Calculated properties

We ran RPBE//r²SCAN+rVV10 on the removal of one surface atom as Ga(g) on initially bare GaAs(110), after adsorbing 2.2 O per nm² (1.35 nm² cell) (remark: not checked against measurements; a rebuilt layer, which a real surface needn't reach; an upper bound) and found that its lowest removal energy found among the sites, with any ligands supplied by the surface is 5.29 eV.

When the removal of one surface atom as SnF4(g) on HF-covered rutile SnO₂(110) (7.0 HF/nm², initially bare) (1.29 nm² surface cell) is calculated with RPBE//r²SCAN+rVV10 (remark: not checked against measurements; an upper bound; sensitive to the slab's thickness), the lowest removal energy found among the sites, with any ligands supplied by the surface is 2.38 eV.

We ran rev-vdW-DF2//r²SCAN+rVV10 on the removal of one surface atom as CH4(g) on 4H-SiC(11-20), clean before adsorbing 11.2 H nm⁻² (1.07 nm² surface cell) (remark: not checked against measurements; an upper bound) and found that its lowest removal energy found among the sites, with any ligands supplied by the surface is 4.26 eV.

When the removal of one surface atom as IrO2(g) on O-covered Ir(100) at a coverage of 3.4 O atoms/nm², starting from the clean surface (1.18 nm² surface cell) is calculated with rev-vdW-DF2//r²SCAN+rVV10 (remark: not checked against measurements; an upper bound), the lowest removal energy found among the sites, with any ligands supplied by the surface is 6.58 eV.